Relaxed structures from a DFT study of Ti on Si's site near the interface of SiO2 on Si3N4

They can include metastable forms and reference structures, such as a clean host or a free molecule. Learned potentials proposed many of the starting structures, and made any amorphous part.

A periodic cell (H11N81O75Si96Ti, charge -4), relaxed in r2SCAN:
264
Lattice="11.3 0 0 0 11.3 0 0.0291 0.0511 25.4063" pbc="T T T"
O 8.473 8.898 0.018
O 6.333 10.123 0.09
Si 6.936 8.617 0.247
O 9.05 5.904 0.335
N 1.835 6.503 0.298
Si 3.246 9.709 0.283
O 10.588 10.595 0.303
N 10.747 7.865 0.422
Si 9.655 2.195 0.664
O 5.044 5.928 0.718
O 11.117 2.881 0.833
N 4.251 8.368 0.768
N 1.713 9.263 0.871
Si 1.171 1.929 0.971
N 3.819 11.12 1.038
Si 3.5 3.837 1.145
Si 6.146 4.793 1.055
Si 5.552 10.9 1.243
N 8.362 3.073 1.276
Si 10.058 6.603 1.409
N 6.314 1.034 1.54
O 2.575 2.528 1.45
N 5.109 3.503 1.633
N 9.288 0.819 1.812
N 6.683 7.94 1.808
Si 1.585 6.116 1.894
Si 10.673 11.101 1.89
N 11.249 5.49 1.965
Si 7.806 1.576 2.063
N 0.713 0.864 2.195
N 2.768 4.947 2.227
Si 5.081 8.385 2.34
N 7.15 5.268 2.401
Si 5.528 2.158 2.644
Si 1.365 9.134 2.587
N 5.261 10.024 2.748
Si 8.076 3.876 2.787
N 11.035 9.729 2.836
Si 3.796 10.96 2.832
N 9.203 7.088 2.895
Si 7.448 6.911 2.953
H 10.313 9.033 2.985
N 1.563 7.484 3.068
N 7.087 2.535 3.37
Si 11.04 4.611 3.439
H 3.71 6.822 3.437
N 4.351 1.183 3.486
N 2.435 10.146 3.499
N 4.463 7.461 3.647
N 0.949 3.422 3.667
N 9.527 3.856 3.723
Si 0.745 1.704 3.795
Si 2.498 4.24 3.759
H 9.771 1.908 4.114
N 10.503 1.289 4.428
N 3.675 3.461 4.633
N 11.234 5.98 4.617
Si 9.737 6.725 4.557
N 6.885 7.39 4.557
Si 1.475 6.824 4.735
N 2.005 1.136 4.816
N 2.515 5.542 4.797
Si 3.584 1.832 4.907
N 8.52 5.572 5.149
Si 5.29 7.191 5.142
Si 1.945 10.722 5.097
H 7.423 2.482 5.269
Si 9.083 4.015 5.465
N 0.369 10.448 5.661
Si 10.319 0.36 5.806
N 9.321 7.827 5.829
N 4.974 5.672 5.945
Si 7.842 6.88 5.919
N 8.115 2.713 5.984
Si 3.503 4.718 6.045
N 1.916 7.703 6.173
N 3.145 10.178 6.229
H 11.036 4.841 6.325
N 8.947 10.736 6.297
H 5.626 10.705 6.385
N 4.229 1.557 6.473
N 5.11 8.288 6.525
N 10.295 4.211 6.607
Si 3.401 8.542 6.775
Si 9.328 9.134 6.9
Si 4.376 11.21 6.95
N 10.795 0.888 7.328
Si 4.412 3.034 7.447
N 2.274 5.185 7.399
Si 5.857 5.302 7.395
N 7.064 6.608 7.395
Si 0.405 10.672 7.372
Si 7.495 2.517 7.608
N 6.133 3.586 7.631
Si 1.869 6.79 7.722
N 7.734 9.2 7.749
Si 6.362 8.176 7.844
Si 8.005 10.95 7.81
N 10.808 9.315 7.937
N 6.829 0.928 7.979
N 1.672 0.212 8.142
Si 10.348 3.761 8.227
N 0.685 3.142 8.283
N 3.198 7.721 8.305
Si 0.579 1.489 8.49
N 8.995 2.725 8.534
Si 2.069 4.04 8.657
N 4.287 11.01 8.67
N 4.962 5.585 8.817
N 3.424 3.045 8.893
N 0.631 7.005 8.941
N 8.95 11.186 9.227
Si 0.301 8.656 9.298
Si 5.679 0.558 9.367
Si 4.316 7.026 9.423
N 5.622 8.17 9.449
Si 2.672 11.023 9.428
H 5.199 4.9 9.524
N 10.266 4.898 9.517
Si 9.465 1.495 9.673
N 1.746 9.582 9.878
N 11.141 1.331 10.051
H 9.436 4.799 10.082
N 1.729 4.84 10.17
Si 0.283 5.77 10.154
N 6.52 10.62 10.243
N 5.325 1.801 10.349
Si 3.758 2.265 10.454
N 2.547 0.985 10.608
Si 8.06 11.196 10.685
Si 5.855 9.18 10.815
N 10.908 8.757 10.873
N 8.394 1.591 10.992
N 3.85 6.517 11.024
H 8.799 7.117 10.963
Si 2.906 5.032 11.373
Si 0.868 1.168 11.488
Si 1.159 9.339 11.468
Si 9.974 7.597 11.706
N 3.618 3.517 11.759
N 11.153 6.298 11.79
N 4.428 9.208 11.895
O 6.968 8.74 11.966
Si 3.723 7.672 12.286
N 0.907 10.783 12.285
N 8.617 10.795 12.291
N 2.01 8.085 12.421
Si 8.934 1.237 12.556
N 10.511 1.724 12.742
O 2.208 5.491 12.793
Si 1.114 6.677 12.901
O 5.598 4.698 13.008
Si 7.346 9.969 13.001
N 5.993 11.073 13.072
Si 4.432 3.551 13.284
N 9.578 8.189 13.28
Si 4.515 10.264 13.303
H 10.058 9.076 13.418
O 3.198 11.154 13.605
O 7.843 1.711 13.711
O 5.201 2.224 13.752
N 4.629 7.057 13.752
Si 1.6 10.855 13.806
Si 5.971 5.96 13.932
O 7.435 6.728 13.916
Si 6.356 1.16 13.993
Si 0.015 1.986 14.138
O 1.086 3.202 14.278
O 0.739 6.931 14.485
Si 8.385 7.955 14.479
O 0.83 0.661 14.68
O 3.52 3.837 14.677
N 7.509 9.431 14.656
O 1.39 9.519 14.711
N 4.774 9.544 14.904
Si 4.439 7.922 15.227
O 10.254 2.325 15.335
O 6.14 5.198 15.381
Si 1.436 8.08 15.405
O 6.301 0.515 15.517
Si 2.173 3.347 15.455
Si 6.217 10.174 15.615
O 2.951 7.657 15.785
O 9.102 7.749 15.93
O 2.368 1.917 16.292
O 5.497 7.413 16.391
O 1.488 4.391 16.571
Si 6.249 6.014 16.756
Si 10.226 2.026 16.886
O 10.402 5.731 16.866
O 0.748 8.235 16.869
O 8.715 1.588 17.207
Si 9.247 6.801 17.22
O 6.119 9.93 17.245
O 0.032 0.942 17.342
Si 1.643 0.892 17.369
O 7.745 6.177 17.376
Si 0.158 4.67 17.484
O 1.941 10.561 17.492
O 10.589 3.34 17.75
O 5.443 5.159 17.837
Si 1.183 9.229 18.08
O 4.64 2.765 18.333
Si 7.918 1.782 18.577
O 9.643 7.521 18.641
Si 5.798 10.739 18.607
O 6.786 0.684 18.719
O 7.213 3.244 18.67
O 4.346 0.136 18.783
O 2.225 1.533 18.759
Si 5.725 3.89 18.773
O 11.081 9.707 18.751
O 0.524 5.203 18.963
Si 3.793 1.626 19.123
O 2.032 8.324 19.176
Si 9.958 8.845 19.536
O 8.99 1.455 19.734
O 8.54 9.586 19.75
O 6.002 9.788 19.918
O 5.565 4.505 20.254
O 3.784 6.528 20.298
Si 0.693 4.95 20.547
Si 2.447 7.45 20.504
O 3.926 2.134 20.655
O 1.819 3.793 20.683
Si 7.34 9.785 20.837
O 1.282 6.41 21.034
O 10.572 8.721 21.049
Si 4.76 5.558 21.183
Si 8.878 0.948 21.264
O 10.63 4.448 21.322
Si 3.055 3.181 21.531
O 7.583 11.266 21.505
O 10.148 11.311 21.601
O 2.824 8.51 21.671
O 7.292 8.608 21.944
O 8.808 2.378 22.034
O 5.839 6.426 21.987
O 3.851 4.517 22.087
Si 10.8 9.936 22.141
O 1.073 10.277 22.359
Si 10.007 3.415 22.47
O 2.535 2.262 22.722
O 11.146 2.325 22.832
Si 6.868 7.318 22.874
Si 2.162 9.223 22.957
O 8.161 6.388 23.22
O 10.104 9.437 23.499
Si 1.234 2.624 23.609
O 9.378 4.224 23.726
O 1.144 4.229 23.759
O 3.832 6.798 23.839
O 1.252 8.15 23.764
O 3.206 9.849 24.028
Ti 2.487 5.496 24.185
Si 8.388 5.306 24.436
N 6.25 7.755 24.392
H 9.496 1.739 24.712
O 1.375 1.557 24.825
O 3.499 4.163 24.98
O 6.969 4.73 24.995
Si 4.767 7.19 25.076
Si 10.014 9.274 25.11
Si 1.106 7.985 25.384

A periodic cell (H11N81O75Si96Ti, charge -3, net moment 1 μB), relaxed in r2SCAN:
264
Lattice="11.3 0 0 0 11.3 0 0.0291 0.0511 25.4063" pbc="T T T"
O 8.479 8.91 0.036
O 6.346 10.159 0.115
O 9.063 5.902 0.339
N 1.866 6.538 0.317
Si 6.938 8.646 0.259
Si 3.244 9.749 0.295
O 10.582 10.614 0.319
N 10.756 7.883 0.428
Si 9.659 2.211 0.674
O 5.037 5.964 0.741
N 4.258 8.415 0.784
O 11.12 2.894 0.863
N 1.711 9.297 0.874
Si 1.175 1.941 0.987
Si 3.502 3.841 1.139
Si 6.132 4.82 1.062
N 3.82 11.161 1.062
N 8.36 3.089 1.277
Si 5.551 10.928 1.262
Si 10.07 6.614 1.399
O 2.576 2.536 1.479
N 6.307 1.061 1.578
N 5.106 3.533 1.675
N 9.29 0.842 1.834
N 6.68 7.98 1.83
Si 1.605 6.131 1.893
Si 10.671 11.12 1.901
N 11.264 5.506 1.968
Si 7.808 1.6 2.075
N 0.717 0.879 2.22
N 2.778 4.946 2.247
N 7.151 5.293 2.399
Si 5.079 8.429 2.355
Si 1.362 9.164 2.578
Si 5.535 2.189 2.675
Si 8.081 3.903 2.778
N 5.256 10.068 2.777
Si 7.446 6.931 2.947
N 9.204 7.101 2.888
N 11.032 9.75 2.852
Si 3.797 11.016 2.856
H 10.316 9.04 2.964
N 1.552 7.515 3.07
N 7.099 2.568 3.387
Si 11.052 4.616 3.426
H 3.685 6.883 3.447
N 2.432 10.179 3.495
N 4.346 1.247 3.562
N 0.959 3.433 3.693
N 9.544 3.858 3.709
N 4.457 7.495 3.662
Si 0.764 1.714 3.812
Si 2.495 4.254 3.779
H 9.78 1.892 4.101
N 10.521 1.304 4.449
Si 9.725 6.713 4.531
N 11.227 5.981 4.621
N 6.88 7.396 4.567
Si 1.445 6.861 4.716
N 3.589 3.493 4.816
N 2.517 5.606 4.766
N 2.01 1.145 4.87
Si 3.586 1.853 5.031
N 8.491 5.558 5.107
Si 5.287 7.206 5.142
Si 1.938 10.723 5.082
H 7.472 2.441 5.213
Si 9.082 4.017 5.436
N 0.372 10.434 5.664
Si 10.333 0.338 5.792
N 9.325 7.785 5.836
N 8.146 2.685 5.946
Si 7.837 6.856 5.912
Si 3.441 4.82 6.021
N 4.946 5.679 5.975
N 1.893 7.707 6.182
N 3.116 10.148 6.213
H 5.605 10.699 6.287
N 8.976 10.691 6.274
H 10.935 4.952 6.36
N 5.106 8.287 6.538
N 4.223 1.544 6.608
N 10.224 4.285 6.636
Si 3.391 8.526 6.774
Si 9.349 9.092 6.886
Si 4.356 11.147 6.899
N 10.781 0.86 7.334
N 2.251 5.185 7.366
Si 5.846 5.275 7.394
N 7.056 6.582 7.391
Si 0.413 10.659 7.372
Si 7.53 2.49 7.549
N 6.184 3.582 7.624
Si 1.845 6.799 7.713
N 7.748 9.174 7.747
Si 6.368 8.155 7.838
Si 8.051 10.909 7.762
N 6.869 0.866 7.872
Si 4.615 2.747 7.916
N 10.81 9.305 7.94
N 1.675 0.215 8.151
Si 10.283 3.787 8.235
N 0.601 3.157 8.276
N 3.191 7.695 8.304
Si 0.568 1.494 8.466
N 8.982 2.699 8.523
Si 1.952 4.088 8.628
N 4.299 10.841 8.612
N 4.962 5.561 8.828
N 3.241 3.104 8.898
N 0.602 6.985 8.933
Si 5.693 0.45 9.163
N 8.919 11.174 9.229
Si 0.288 8.638 9.299
Si 4.321 7.019 9.416
Si 2.689 10.965 9.404
N 10.215 4.902 9.548
N 5.631 8.169 9.453
N 5.161 1.956 9.59
H 5.32 4.984 9.581
Si 9.463 1.476 9.653
N 1.746 9.552 9.868
N 11.145 1.308 10.039
H 9.393 4.798 10.125
N 1.686 4.856 10.167
Si 0.239 5.775 10.174
N 6.441 10.708 10.289
Si 3.646 2.275 10.361
N 2.621 0.907 10.619
Si 8.03 11.214 10.681
Si 5.833 9.195 10.811
N 10.913 8.741 10.881
N 8.403 1.605 10.992
N 3.859 6.504 11.016
H 8.794 7.12 10.993
Si 2.913 5.02 11.331
Si 0.791 1.092 11.496
Si 1.174 9.303 11.463
N 3.667 3.483 11.695
Si 9.971 7.597 11.732
N 11.142 6.29 11.815
O 6.98 8.766 11.928
N 4.428 9.2 11.902
Si 3.733 7.655 12.288
N 0.933 10.749 12.287
N 8.62 10.789 12.265
N 2.018 8.052 12.411
Si 8.973 1.21 12.541
N 10.59 1.646 12.704
O 2.219 5.445 12.765
Si 1.13 6.642 12.904
O 5.583 4.712 12.981
Si 7.36 9.961 13.001
N 6.007 11.074 13.063
Si 4.447 3.54 13.259
N 9.578 8.194 13.301
Si 4.531 10.257 13.313
H 10.098 9.051 13.474
O 3.213 11.153 13.604
O 7.901 1.681 13.709
O 5.271 2.227 13.669
N 4.63 7.054 13.75
Si 1.627 10.811 13.816
Si 5.972 5.959 13.929
O 7.431 6.738 13.91
Si 6.398 1.151 13.993
Si 0.018 1.936 14.157
O 1.09 3.147 14.262
O 0.779 6.895 14.49
Si 8.383 7.953 14.499
O 3.523 3.779 14.637
O 0.841 0.616 14.673
N 7.513 9.437 14.654
O 1.429 9.473 14.701
N 4.786 9.54 14.904
Si 4.458 7.915 15.234
O 10.221 2.257 15.302
Si 2.177 3.314 15.446
O 6.143 5.179 15.364
Si 1.463 8.044 15.425
O 6.311 0.52 15.511
Si 6.222 10.177 15.63
O 2.98 7.635 15.808
O 9.095 7.754 15.946
O 2.368 1.892 16.284
O 5.542 7.404 16.367
O 1.495 4.377 16.536
Si 6.269 5.991 16.747
Si 10.21 2.01 16.874
O 10.433 5.748 16.853
O 0.762 8.223 16.872
O 8.699 1.589 17.201
Si 9.261 6.792 17.23
O 0.03 0.94 17.326
O 6.109 9.937 17.25
Si 1.641 0.883 17.384
O 7.769 6.138 17.357
Si 0.172 4.667 17.468
O 1.935 10.555 17.494
O 10.582 3.345 17.688
O 5.443 5.154 17.823
Si 1.184 9.221 18.092
O 4.628 2.773 18.342
Si 7.911 1.787 18.581
Si 5.79 10.745 18.622
O 6.779 0.688 18.714
O 7.205 3.248 18.667
O 9.643 7.508 18.652
O 11.073 9.693 18.744
O 4.337 0.142 18.787
O 2.219 1.539 18.761
Si 5.718 3.896 18.782
O 0.539 5.166 18.952
Si 3.787 1.633 19.139
O 2.039 8.325 19.181
Si 9.956 8.838 19.549
O 8.991 1.46 19.725
O 8.534 9.574 19.75
O 5.999 9.792 19.924
O 5.564 4.522 20.254
O 3.784 6.534 20.315
Si 0.699 4.945 20.548
Si 2.448 7.456 20.518
O 3.925 2.134 20.669
O 1.832 3.798 20.695
Si 7.34 9.788 20.845
O 1.271 6.415 21.017
O 10.576 8.727 21.057
Si 4.763 5.566 21.201
Si 8.883 0.955 21.26
O 10.636 4.446 21.322
O 7.587 11.274 21.496
Si 3.061 3.184 21.554
O 10.153 11.316 21.586
O 2.818 8.521 21.679
O 8.812 2.383 22.027
O 5.844 6.432 22.002
O 7.288 8.619 21.957
O 3.862 4.518 22.102
Si 10.805 9.949 22.146
O 1.077 10.293 22.362
Si 10.011 3.417 22.476
O 2.531 2.264 22.738
O 11.145 2.325 22.843
Si 6.864 7.333 22.893
Si 2.166 9.242 22.968
O 8.16 6.406 23.237
O 10.103 9.463 23.507
Si 1.23 2.628 23.628
O 9.365 4.227 23.725
O 1.131 4.224 23.798
O 3.841 6.839 23.847
O 1.252 8.174 23.773
O 3.206 9.881 24.04
Ti 2.499 5.503 24.16
Si 8.385 5.313 24.441
N 6.251 7.782 24.411
H 9.51 1.746 24.726
O 1.368 1.559 24.846
O 3.533 4.145 24.981
O 6.961 4.75 25.008
Si 4.759 7.223 25.09
Si 10.017 9.291 25.117
Si 1.119 8 25.392

A periodic cell (H11N81O75Si96Ti, charge +2), relaxed in r2SCAN:
264
Lattice="11.3 0 0 0 11.3 0 0.0291 0.0511 25.4063" pbc="T T T"
O 8.497 8.92 0.128
O 6.336 10.162 0.128
N 1.857 6.49 0.303
Si 6.947 8.66 0.262
Si 3.234 9.76 0.271
O 10.596 10.613 0.3
O 9.032 5.897 0.353
N 10.765 7.874 0.427
Si 9.647 2.232 0.627
O 5.024 5.975 0.756
N 4.236 8.416 0.796
O 11.092 2.933 0.886
N 1.71 9.279 0.862
Si 1.145 1.977 0.979
Si 6.13 4.829 1.034
N 3.795 11.171 1.071
N 8.326 3.081 1.236
Si 3.492 3.853 1.212
Si 5.528 10.936 1.252
Si 10.052 6.616 1.376
O 2.557 2.558 1.492
N 6.273 1.065 1.583
N 5.096 3.54 1.671
N 9.283 0.857 1.823
Si 1.583 6.137 1.909
N 6.66 8.001 1.859
Si 10.659 11.129 1.861
Si 7.79 1.593 2.035
N 11.254 5.521 1.97
N 0.697 0.903 2.218
N 2.764 4.96 2.289
N 7.131 5.285 2.396
Si 5.055 8.445 2.362
Si 1.337 9.194 2.553
Si 5.529 2.195 2.677
Si 8.06 3.889 2.723
N 11.012 9.774 2.845
N 5.218 10.09 2.785
Si 7.431 6.913 2.916
N 9.181 7.076 2.91
H 10.298 9.056 2.912
Si 3.767 11.055 2.859
N 1.526 7.547 3.051
N 7.096 2.567 3.372
Si 11.022 4.63 3.407
H 3.666 6.907 3.453
N 2.407 10.199 3.493
N 4.307 1.306 3.595
N 0.922 3.444 3.712
N 9.506 3.89 3.681
N 4.452 7.497 3.686
Si 0.733 1.719 3.807
Si 2.437 4.255 3.805
H 9.713 1.59 3.865
N 10.486 1.338 4.46
Si 9.716 6.735 4.541
N 11.209 5.997 4.633
N 6.882 7.246 4.602
N 2.47 5.68 4.702
Si 1.389 6.926 4.687
N 1.97 1.154 4.901
N 3.46 3.529 4.981
Si 3.544 1.867 5.087
Si 1.913 10.725 5.072
H 7.407 2.426 5.175
Si 5.266 7.153 5.15
N 8.564 5.528 5.262
Si 9.074 3.91 5.382
N 0.349 10.403 5.658
Si 10.304 0.309 5.753
N 8.06 2.67 5.934
Si 3.318 4.978 5.947
N 9.292 7.794 5.851
N 4.883 5.654 6.038
Si 7.843 6.835 5.985
N 1.878 7.703 6.19
N 3.096 10.149 6.219
H 10.956 4.88 6.268
N 8.939 10.692 6.27
H 5.569 10.639 6.436
N 5.088 8.237 6.547
N 10.255 4.208 6.58
N 4.202 1.53 6.669
Si 3.363 8.533 6.77
Si 9.323 9.101 6.9
Si 4.298 11.132 6.97
N 10.768 0.868 7.276
N 2.279 5.175 7.353
N 7.026 6.549 7.436
Si 0.39 10.646 7.358
Si 7.468 2.482 7.533
Si 5.809 5.262 7.459
N 6.071 3.539 7.643
Si 1.833 6.806 7.721
N 7.721 9.165 7.747
Si 7.999 10.905 7.751
N 6.812 0.867 7.919
Si 6.363 8.134 7.892
N 10.778 9.31 7.95
N 1.647 0.216 8.148
Si 4.676 2.546 8.082
Si 10.237 3.815 8.236
N 0.569 3.181 8.26
N 3.188 7.7 8.309
Si 0.538 1.495 8.401
N 8.927 2.732 8.487
Si 1.971 4.085 8.629
N 4.227 10.844 8.695
N 3.257 3.082 8.868
N 4.902 5.543 8.859
N 0.597 6.968 8.922
Si 5.671 0.372 9.247
N 8.897 11.194 9.191
Si 0.25 8.619 9.303
Si 2.611 10.977 9.443
N 10.204 4.909 9.54
Si 4.308 7.021 9.461
N 5.629 8.15 9.476
Si 9.4 1.501 9.606
H 5.246 4.973 9.625
N 5.099 1.865 9.702
N 1.712 9.545 9.863
N 11.098 1.308 9.96
H 9.343 4.918 10.069
N 1.698 4.835 10.155
Si 0.245 5.764 10.194
N 6.487 10.647 10.289
Si 3.573 2.306 10.427
N 2.415 1.004 10.667
Si 8.062 11.19 10.696
N 10.909 8.698 10.887
Si 5.875 9.148 10.867
N 8.438 1.599 10.991
N 3.85 6.502 11.038
H 8.791 7.074 11.018
Si 0.65 0.882 11.394
Si 2.918 5.024 11.363
Si 1.181 9.218 11.476
N 3.667 3.486 11.711
N 11.157 6.27 11.819
Si 9.956 7.56 11.771
O 7.058 8.751 11.934
N 4.466 9.184 11.91
N 8.713 10.772 12.243
Si 3.766 7.647 12.335
N 0.954 10.691 12.268
N 2.032 8.012 12.393
Si 9.082 1.191 12.514
N 10.788 1.623 12.598
O 2.208 5.411 12.779
Si 1.138 6.619 12.94
O 5.593 4.748 12.954
Si 7.445 9.945 13.023
N 6.094 11.071 13.028
Si 4.521 3.542 13.278
N 9.595 8.166 13.325
Si 4.612 10.26 13.323
O 3.261 11.145 13.512
O 5.4 2.239 13.582
H 10.198 8.949 13.563
O 8.037 1.654 13.684
N 4.64 7.062 13.766
Si 1.702 10.764 13.81
O 7.441 6.748 13.926
Si 6.503 1.153 13.968
Si 5.991 5.962 13.954
Si 0.111 1.912 14.156
O 1.19 3.102 14.209
O 0.814 6.893 14.509
Si 8.403 7.939 14.546
O 0.904 0.576 14.621
O 3.593 3.74 14.63
O 1.516 9.428 14.662
N 7.562 9.446 14.665
N 4.839 9.556 14.898
O 10.246 2.195 15.213
Si 4.5 7.93 15.266
O 6.141 5.163 15.368
O 6.384 0.536 15.476
Si 2.24 3.298 15.45
Si 1.509 8.03 15.465
Si 6.274 10.198 15.652
O 3.028 7.637 15.842
O 9.134 7.775 15.97
O 2.395 1.872 16.263
O 5.62 7.414 16.345
O 1.543 4.386 16.481
Si 10.224 2.01 16.82
O 10.506 5.788 16.828
Si 6.315 5.983 16.756
O 0.775 8.254 16.871
O 8.711 1.626 17.162
Si 9.308 6.789 17.242
O 0.05 0.947 17.267
O 7.827 6.107 17.323
O 6.119 9.962 17.251
Si 1.658 0.894 17.396
Si 0.22 4.68 17.426
O 1.951 10.57 17.497
O 10.616 3.364 17.576
O 5.481 5.189 17.85
Si 1.187 9.249 18.103
O 4.642 2.806 18.341
Si 7.935 1.806 18.56
Si 5.798 10.776 18.626
O 6.806 0.704 18.69
O 7.229 3.265 18.674
O 9.67 7.5 18.666
O 11.072 9.713 18.743
O 4.347 0.176 18.78
O 2.226 1.579 18.756
Si 5.744 3.912 18.793
O 0.583 5.144 18.923
Si 3.8 1.665 19.133
O 2.04 8.343 19.179
Si 9.96 8.845 19.545
O 9.025 1.466 19.698
O 8.537 9.572 19.757
O 5.997 9.815 19.922
O 5.569 4.521 20.278
O 3.805 6.558 20.292
Si 0.702 4.957 20.522
Si 2.46 7.465 20.492
O 3.931 2.164 20.67
O 1.803 3.789 20.728
Si 7.338 9.815 20.833
O 1.3 6.412 21.015
O 10.588 8.743 21.056
Si 8.887 0.973 21.233
Si 4.769 5.59 21.181
O 10.624 4.495 21.303
Si 3.072 3.214 21.54
O 7.592 11.299 21.482
O 10.154 0.047 21.624
O 2.83 8.517 21.678
O 8.813 2.408 22.002
O 5.818 6.454 22.036
O 7.275 8.661 21.974
O 3.826 4.582 22.114
Si 10.79 9.961 22.136
Si 9.985 3.461 22.425
O 1.06 10.297 22.406
O 2.58 2.321 22.775
O 11.149 2.413 22.848
Si 6.864 7.365 22.868
Si 2.167 9.247 22.94
O 8.158 6.447 23.248
O 10.09 9.435 23.503
Si 1.244 2.672 23.589
O 9.364 4.246 23.721
O 1.21 4.306 23.762
O 1.293 8.134 23.765
O 3.823 6.813 23.876
O 3.208 9.871 24.037
Ti 2.517 5.525 24.214
Si 8.376 5.329 24.412
N 6.256 7.794 24.424
H 9.535 1.74 24.69
O 1.36 1.636 24.843
O 6.946 4.767 24.996
O 3.451 4.28 25.06
Si 4.782 7.238 25.096
Si 10.014 9.291 25.096
Si 1.117 7.995 25.363
